| Formula | System | Method | Remark | log₁₀ k at 100 °C (barrier crossing, k in s⁻¹) | log₁₀ k at 200 °C (barrier crossing, k in s⁻¹) | log₁₀ k at 300 °C (barrier crossing, k in s⁻¹) | log₁₀ k at 400 °C (barrier crossing, k in s⁻¹) |
|---|---|---|---|---|---|---|---|
| non-crystalline SiO₂ bearing 4.1 surface OH groups per nm² | reaction O-H* + O-B(OEt)2* → (O)2B(OEt)* + EtOH (later ligand exchange; following O-H* + B(OEt)3 → O-B(OEt)2* + EtOH; the grafted B is bonded to one O of the surface), 1.45 nm² cell | transition-state theory on r2SCAN+rVV10 | this method missed its lab check on barriers; one patch of a glass that a learned potential made; the products lie above the transition state | 0.8 | 3.0 | 4.4 | 5.4 |